Calculated properties

| Crystal | Case | Theory | Remark | Result |
|---|---|---|---|---|
| interstitially incorporated C close to where the Al2O3 film meets the 4H-SiC(0001) substrate | 4.0 Å into the amorphous Al2O3 from interface 2, the C face, (000-1), of 4H-SiC against Al2O3, bonded to 1 Al + 2 O at charge +2, bonded to 5 Al at charge -4 | HISS | one site in one model; the glass itself may hold the carrier; includes a wider rearrangement of the stack; the defect moves or rebonds away from this site; its depth differs with its charge; the same calculation in HSE06 missed its lab check | (-3/-4) charge transition level above the VBM of 4H-SiC 3.35 eV |
| C vacancy near the SiO2/4H-SiC(11-20) interface | 0.7 Å into the 4H-SiC from interface 1, at a site bonded to 4 Si | HISS | one site in one model; includes a wider rearrangement of the stack; the same calculation in HSE06 missed its lab check | (-1/-2) charge transition level above the VBM of 4H-SiC 3.45 eV |